Computed values

tetragonal MgCa<sub>3</sub>Sr<sub>4</sub> in P4/mmm, tetragonal by r2SCAN → electric field gradient V<sub>zz</sub> at Mg 0.06 ×10²¹ V/m², Mg-site field-gradient asymmetry parameter 0.00, absolute value of eQV_zz/h at the magnesium nucleus 0.291 MHz, position of the highest-frequency peak in the magnesium NQR spectrum 0.087 MHz
monoclinic SnSrS<sub>2</sub> in Cm, monoclinic by r2SCAN+rVV10 → shortest Sn–S distance 2.59 Å, shortest Sr–S distance 2.98 Å
trigonal MgLaKBr<sub>6</sub> in P-31c, trigonal by r2SCAN+rVV10 → atomic volume 34.8 Å3/atom
orthorhombic Tl<sub>3</sub>Al<sub>2</sub>P<sub>3</sub>O<sub>12</sub> in Pnma, orthorhombic by r2SCAN shifted to the HSE06 gap → photon energy at which the direct absorption coefficient reaches 1 μm⁻¹ 4.92 eV, calculated onset–gap separation (E<sub>onset</sub> − E<sub>gap</sub>) 0.25 eV, photon energy at which the direct absorption coefficient reaches 10 μm⁻¹ 5.40 eV, direct optical absorption coefficient α at λ = 589 nm 0.00 per μm, ideal solar cell efficiency for a 0.5 μm thick absorber with direct absorption only 0.0 %
monoclinic RhTlF<sub>6</sub> in C2/m, monoclinic by HSE06 → calculated direct gap E<sub>g</sub>^dir 2.65 eV, calculated electronic band gap E<sub>g</sub> with SOC included 2.63 eV, calculated smallest direct gap including spin–orbit coupling (SOC) 2.63 eV
monoclinic Ga<sub>2</sub>Pd<sub>8</sub>Zr in C2/m, monoclinic by r2SCAN → ħω_p 3.68 eV, rms electron group velocity at E<sub>F</sub> 4.27 ×10⁵ m/s, product of resistivity and mean free path 17.0 ×10⁻¹⁶ Ω m², plasma frequency along the direction where it is lowest 3.19 eV, ħω_p (max) 3.99 eV, best-axis ρλ 14.4 ×10⁻¹⁶ Ω m²
tetragonal IrNi<sub>2</sub>Ti in P4/mmm, tetragonal by r2SCAN → number of electrons in occupied 3d states per Ti atom 2.9, occupied Ti 3d band centre relative to E<sub>F</sub> -2.90 eV, number of electrons in occupied 3d states per Ni atom 8.8, occupied Ni 3d band centre relative to E<sub>F</sub> -2.17 eV, number of electrons in occupied 5d states per Ir atom 8.1, occupied Ir 5d band centre relative to E<sub>F</sub> -3.42 eV
monoclinic VTiSrO<sub>5</sub> in C2/c, monoclinic by r2SCAN+U shifted to the HSE06 gap → n(589 nm) nearly ⊥ bc 2.23, index of refraction for b-polarized light (589 nm) 2.37, refractive index at 589 nm at 8° to the c axis 2.43
tetragonal Al<sub>2</sub>BaS<sub>4</sub> in P4/nbm, tetragonal by r2SCAN+rVV10 → incompressibility 38 GPa
RuPt2Al4 in R-3m by r2SCAN → ħω_p 4.86 eV, rms electron group velocity at E<sub>F</sub> 7.48 ×10⁵ m/s, product of resistivity and mean free path 16.1 ×10⁻¹⁶ Ω m², plasma frequency along the direction where it is lowest 2.97 eV, ħω_p (max) 5.57 eV, best-axis ρλ 12.2 ×10⁻¹⁶ Ω m²
tetragonal MgBaSi in P4/nmm, tetragonal by r2SCAN → reflectance at 450 nm 47 %, reflectance at 550 nm 50 %, reflectance at 633 nm 49 %, reflectance at 650 nm 49 %
cubic ZnRhNbMg in F-43m, cubic by r2SCAN → shortest Mg–Rh distance 2.73 Å, shortest Mg–Zn distance 2.73 Å, shortest Nb–Rh distance 2.73 Å
orthorhombic GaZn<sub>2</sub>Y<sub>2</sub> in Cmmm, orthorhombic by r2SCAN → electric field gradient V<sub>zz</sub> at Ga 5.93 ×10²¹ V/m², Ga-site field-gradient asymmetry parameter 0.75, absolute value of eQV_zz/h at the gallium nucleus 24.5 MHz, position of the highest-frequency peak in the gallium NQR spectrum 13.4 MHz
tetragonal RhNiLaP<sub>2</sub> in P4/nmm, tetragonal by r2SCAN (remark: metallic, and in good metals electrons carry most of the heat) → B/G ratio 1.88, speed of sound (longitudinal) 5.85 km s⁻¹, transverse sound velocity 3.27 km s⁻¹, average acoustic velocity 3.64 km s⁻¹, Debye temperature θ<sub>D</sub> 429 K, κ<sub>L</sub>,min 1.1 W/m-K
rhombohedral ZnFe<sub>4</sub>V<sub>3</sub> in R-3m, rhombohedral by r2SCAN → optical dielectric constant (real part, 633 nm) 3.6, imaginary relative permittivity (2nk) at 633 nm 19
rhombohedral InRbI<sub>4</sub> in R3c, rhombohedral by r2SCAN+rVV10 → calculated energy band gap 2.90 eV
hexagonal Pd<sub>2</sub>Ni<sub>6</sub>LaCaB<sub>2</sub> in P6/mmm, hexagonal by r2SCAN → elastic shear modulus 66.5 GPa, Young's modulus E 174 GPa, Poisson ratio 0.31, crystallographic density D<sub>x</sub> 7.92 g/cm^3, bulk modulus (K) 150 GPa, universal anisotropy factor A<sub>U</sub> 0.14
cubic GaCuIrNb in F-43m, cubic by r2SCAN → mean atoms-in-molecules (AIM) charge on Nb 1.33 e, mean atoms-in-molecules (AIM) charge on Ir -1.57 e, mean atoms-in-molecules (AIM) charge on Cu -0.10 e, mean atoms-in-molecules (AIM) charge on Ga 0.33 e
SrLaAgZn in P4mm by r2SCAN → optical dielectric constant (real part, 633 nm) -8.1, imaginary relative permittivity (2nk) at 633 nm 12
orthorhombic Ga<sub>5</sub>IrSc<sub>6</sub> in Cmmm, orthorhombic by r2SCAN → elastic shear modulus 41.6 GPa, Young's modulus E 109 GPa, Poisson ratio 0.31, crystallographic density D<sub>x</sub> 6.15 g/cm^3, bulk modulus (K) 94.7 GPa, universal anisotropy factor A<sub>U</sub> 2.6
monoclinic Tl<sub>4</sub>SiS<sub>4</sub> in Cc, monoclinic by r2SCAN+rVV10 → average electron effective mass 0.79 mₑ
orthorhombic GaAuSc<sub>4</sub>O in Cmcm, orthorhombic by r2SCAN → DOS at the Fermi level 0.28 per eV per atom
Y2Ga2Al in P4/mbm by r2SCAN (remark: metallic, and in good metals electrons carry most of the heat) → B/G ratio 1.46, speed of sound (longitudinal) 5.34 km s⁻¹, transverse sound velocity 3.20 km s⁻¹, average acoustic velocity 3.54 km s⁻¹, Debye temperature θ<sub>D</sub> 377 K, κ<sub>L</sub>,min 0.84 W/m-K
Li2CoSn3O8 in R-3m by HSE06 → calculated energy band gap 3.03 eV